DFT results

BN (F-43m), -4.5% (001) biaxial strain by PBEsol on HSE06 bands+SOC → isotropically averaged electron mobility μ_e at 300 K 2027 cm²/Vs, average in-plane electron mobility at 300 K (strain plane) 1673 cm²/Vs, electron drift mobility at 300 K, perpendicular to the strain plane 2737 cm²/Vs, direction-averaged hole drift mobility at 300 K 825.6 cm²/Vs, μ_p (∥ strained plane, avg., 300 K) 749.0 cm²/Vs; vs experiment: BN (cubic, F-43m): hole mobility 500 cm²/(V s) (300 K, p-type, acceptor concentration 5e18 cm-3); BN (zincblende, F-43m): electron mobility 200 cm²/(V s) (n-type, highest achieved, donor density 6e16 cm-3)
L12 TiPd3, +1.6% uniaxial strain parallel to [001] by PBEsol (remark: doubtful) → electronic DOS in a window of about ±0.2 eV centered on the Fermi energy 0.323 states/eV per atom